DFT results

monoclinic HfO2 (P21/c), La on Hf's site next to W on Hf's site by HSE (remark: some electrons of La_Hf–W_Hf(-4) may be the host's own) → ε(-4/-2) − E_v 5.54 eV, E_c − ε(-4/-2) 0.14 eV
Tl5Te2Cl (I4/mcm, no. 140), (0 0 1) slab, terminated by half a layer of Cl over 2 Tl by r2SCAN+rVV10 → Δz of surface Cl (positive away from the slab center) -0.30 Å
YBr2Cl (C2/m, no. 12) by r2SCAN+rVV10 → computed 1L band gap 4.65 eV, computed minimum direct band gap of the monolayer 4.73 eV
cuspidine (Ca4Si2O7F2), substitutional Dy on the Ca site, 4e site at (0.03, 0.08, 0.32), most favorable growth conditions for the defect by r2SCAN with HSE06 band edges → charge-state +1 formation energy (E_F at the VB maximum) -4.29 eV, charge-state 0 formation energy (E_F at the VB maximum) 1.30 eV, charge-state -1 formation energy (E_F at the VB maximum) 7.05 eV
Cu2InGaTe4 (I-4, no. 82), (1 0 1) slab, terminated by Cu over Te and Cu and, on the other side, terminated by Te over Ga by r2SCAN+rVV10 → average surface energy 0.53 J m⁻², isotropic part of the mean tensile surface stress 0.3 N/m
CoPt0.25Sn0.75F6 (R-3, no. 148), substitutionally disordered alloy by HSE → computed E_gap 3.54 eV
Ba2SiSe4 (P21/m, no. 11), substitutional P on the Si site, growth conditions giving the lowest defect formation energy by r2SCAN+rVV10 with HSE06 band edges (remark: further charges may be stable) → midgap formation energy 0.89 eV
molybdenite (MoS2) (P63/mmc, no. 194), Cl–Re complex (Cl_S–Re_Mo) by HSE → ε(+1/+2) − E_v 0.10 eV, E_c − ε(+1/+2) 1.34 eV, ε(0/+1) − E_v 0.59 eV, E_c − ε(0/+1) 0.85 eV
Cu2MgSiSe2S2 (Fmm2, no. 42), (1 1 2) slab, terminated by Cu2SeS over MgSiSeS, from the bulk band edges by HSE → electron affinity χ 3.68 eV
karrooite (MgTi2O5) (Cmcm, no. 63), H at an interstitial site by r2SCAN with HSE06 band edges (remark: further charges may be stable) → no. of unpaired e⁻ (charge +1) 0.00, no. of unpaired e⁻ (charge 0) 1
β-Ga2O3, Ge–N complex (Ge_Ga–N_O) by HSE → binding energy (Fermi energy at mid-gap, positive = bound) 0.45 eV, binding energy (Fermi energy at the conduction band edge, positive = bound) 0.84 eV, binding energy (neutral pair from neutral constituents, positive = bound) 2.54 eV
SrCa5O6 (C2/m), (131) surface, ending in SrCa5O6 over SrCa5O6, from the bulk band edges by r²SCAN → VBM depth below vacuum 4.25 eV